Relaxed structures from a DFT study of the recoil ejection of MoF from the surface of a monolayer of MoS2, then modified (S replaced by F: 2.9 per nm²)

They can include metastable forms, forms that only their symmetry keeps from distorting, and reference structures, such as a clean host or a free molecule. Many lattices were held, and may come from another functional. Learned potentials proposed many of the starting structures, and made any amorphous part.

A slab (4 F, 16 Mo and 28 S atoms), relaxed in PBEsol:
48
Lattice="12.6927 0 0 -6.3464 10.9922 0 0 0 17.2" pbc="T T F"
S 6.42 3.631 1.925
S -1.659 6.461 1.936
S 4.751 6.541 1.944
S 7.929 0.889 2.039
S 3.164 3.686 2.032
S 9.514 3.662 1.974
S 7.916 6.413 1.975
S -3.188 9.161 2.026
S -0.027 9.177 2.008
S 6.319 9.171 2.024
S 1.576 0.937 2.061
S 4.697 0.932 2.053
S 11.14 0.906 2.053
S 0.068 3.707 2.053
S 1.575 6.312 2.097
S 3.165 9.115 2.061
Mo 4.838 4.666 3.364
Mo 7.938 4.574 3.5
Mo -1.612 4.653 3.473
Mo -3.208 7.318 3.523
Mo -0.088 7.284 3.45
Mo 6.355 7.326 3.515
Mo 6.329 1.85 3.558
Mo 9.528 1.844 3.566
Mo -0.006 1.862 3.596
Mo 3.138 1.871 3.618
Mo 1.662 4.482 3.647
Mo 3.193 7.263 3.58
Mo 1.571 10.044 3.588
Mo -4.786 10.058 3.586
Mo -1.615 10.079 3.589
Mo 4.747 10.056 3.613
F 7.922 6.347 4.786
F -0.005 3.607 4.868
S 6.275 3.725 5.033
F 2 6.05 4.987
S 1.559 0.894 5.127
S 4.75 0.946 5.13
S 7.921 0.92 5.106
S 11.102 0.933 5.13
F 2.697 3.404 5.073
S 9.537 3.705 5.065
S 4.809 6.334 5.063
S -1.596 6.399 5.079
S -3.198 9.111 5.109
S -0.012 9.059 5.082
S 3.14 9.091 5.133
S 6.338 9.098 5.125

A slab (4 F, 16 Mo and 28 S atoms), relaxed in RPBE:
48
Lattice="12.6927 0 0 -6.3464 10.9922 0 0 0 17.2" pbc="T T F"
S 6.409 3.632 1.893
S 9.513 3.656 1.939
S -1.657 6.462 1.902
S 4.76 6.53 1.909
S 1.577 0.933 2.038
S 4.701 0.927 2.031
S 7.929 0.89 2.017
S 11.136 0.905 2.03
S 0.064 3.706 2.028
S 3.165 3.681 1.987
S 7.92 6.413 1.954
S 3.165 9.123 2.035
S -3.187 9.165 2.004
S -0.024 9.173 1.985
S 6.321 9.174 2.003
S 1.581 6.317 2.055
Mo 4.825 4.661 3.358
Mo -0.083 7.274 3.442
Mo 7.936 4.567 3.493
Mo -1.619 4.656 3.464
Mo -3.197 7.319 3.523
Mo 6.351 7.326 3.516
Mo 6.325 1.849 3.558
Mo 9.528 1.845 3.569
Mo -0.007 1.86 3.595
Mo 3.143 1.878 3.615
Mo 1.674 4.487 3.636
Mo 3.197 7.263 3.564
Mo 1.573 10.044 3.59
Mo -4.784 10.056 3.592
Mo -1.613 10.076 3.594
Mo 4.747 10.056 3.616
F 7.923 6.351 4.831
F -0.005 3.614 4.907
F 1.949 6.061 5.03
S 7.919 0.92 5.133
F 2.721 3.427 5.119
S 6.269 3.725 5.054
S 9.532 3.709 5.09
S 4.797 6.332 5.089
S -1.582 6.389 5.107
S -0.007 9.05 5.107
S -3.196 9.108 5.14
S 1.559 0.902 5.152
S 4.747 0.947 5.158
S 11.104 0.934 5.158
S 3.141 9.084 5.157
S 6.339 9.095 5.156
